transition-state theory on rev-vdW-DF2//r2SCAN+rVV10 run on clean (110) surface of tungsten, reaction HfCl4 → HfCl3* + Cl* at a full inhibitor layer of phenylphosphonic acid (bound by PhPO3H2 → PC6H6O3* + ½ H2; 2.0 per nm²), 1.48 nm² cell, gas at 10 Pa (remark: not checked against measurements; with estimated vibrations) finished: log10 of the rate constant from the adsorbed state in s⁻¹ at 250 °C = 6.2
transition-state theory on optB88-vdW//r2SCAN+rVV10 run on clean (0001) surface of ruthenium, reaction Ru(tmm)(CO)3 → Ru(tmm)(CO)2* + CO* (Ru(tmm)(CO)3 = tricarbonyl(trimethylenemethane)ruthenium) at a full inhibitor layer of imidazole (bound by imidazole → C3H3N2* + ½ H2; 4.4 per nm²), less one molecule per cell,, 1.57 nm² cell, gas at 10 Pa (remark: not checked against measurements; from a constrained structure, not a true saddle; the inhibitors move aside, over an unknown barrier; the top may be a constrained point on the way into the layer; with estimated vibrations) finished: log10 of the rate constant from the adsorbed state in s⁻¹ at 250 °C = 3.9
transition-state theory on ωB97M-V//r2SCAN+rVV10 run on amorphous HfO2 with 6.7 OH per nm², reaction O-H* + acetone → O-(acetone·H)*, 1.19 nm² cell, gas at 10 Pa (remark: r2SCAN+rVV10 missed its lab check on sticking probabilities; a lower path may exist; one patch of a glass that a learned potential made; with estimated vibrations) finished: log10 of the rate constant from the adsorbed state in s⁻¹ at 250 °C = -0.1
transition-state theory on optB88-vdW//r2SCAN+rVV10 run on a-SiO₂ (4.1 OH/nm²), reaction O-[C3H9Si]* + Cu(hfac)2 → O-Cu(hfac)* + [C3H9Si]hfac (Cu(hfac)2 = bis(hexafluoroacetylacetonato)copper) at a full inhibitor layer of (dimethylamino)trimethylsilane (bound by SiMe3(NMe2) + H* → SiC3H9* + C2H7N; 2.8 per nm²), 1.45 nm² cell, gas at 10 Pa (remark: not checked against measurements; crowded by its periodic images; one patch of a glass that a learned potential made; the slab has a lower form; with estimated vibrations) finished: log10 of the rate constant from the adsorbed state in s⁻¹ at 250 °C = -11.8
transition-state theory on optB88-vdW//r2SCAN+rVV10 run on bare Cu(111), reaction Ru(tmm)(CO)3 → Ru(tmm)(CO)2* + CO* (Ru(tmm)(CO)3 = tricarbonyl(trimethylenemethane)ruthenium) at a full inhibitor layer of methanesulfonic acid (bound by MeSO3H → CH3SO3* + ½ H2; 5.4 per nm²), 1.48 nm² cell, gas at 10 Pa (remark: not checked against measurements; a higher saddle may lie on the way; a surface atom is drawn up, over an unknown barrier; an unconfirmed saddle; the inhibitors move aside, over an unknown barrier; the reference layer relaxed to a lower form; with estimated vibrations) finished: log10 of the rate constant from the adsorbed state in s⁻¹ at 250 °C = -3.3
transition-state theory on HSE06-D3(BJ)//r2SCAN+rVV10 run on a-Al₂O₃ (7.2 OH/nm²), reaction [C5H7O2]* + Mo(NMe2)4 → NMe2* + [C5H7O2]Mo(NMe2)3* (Mo(NMe2)4 = tetrakis(dimethylamido)molybdenum) at a full inhibitor layer of acetylacetone (enol) (bound by Hacac + OH* → C5H7O2* + H2O; 3.6 per nm²), 1.11 nm² cell, gas at 10 Pa (remark: not checked against measurements; from a constrained structure, not a true saddle; one patch of a glass that a learned potential made; the slab has a lower form; the top may be a constrained point on the way into the layer; with estimated vibrations) finished: log10 of the rate constant from the adsorbed state in s⁻¹ at 250 °C = -18.2
transition-state theory on optB88-vdW//r2SCAN+rVV10 run on clean TiN (100) facet, reaction RuO4 → RuO3* + O* at a full inhibitor layer of 1-hexyne (bound by BuCCH → C6H9* + ½ H2; 5.6 per nm²), less one molecule per cell,, 1.78 nm² cell, gas at 10 Pa (remark: not checked against measurements; a surface atom is drawn up, over an unknown barrier; from a constrained structure, not a true saddle; its electronic state is in doubt; the adsorbed precursor is ionized, so this holds only at about one per cell; the inhibitors move aside, over an unknown barrier; the top may be a constrained point on the way into the layer; the top of the way in, as none of the reaction's own was located; with estimated vibrations) finished: log10 of the rate constant from the adsorbed state in s⁻¹ at 250 °C = 8.4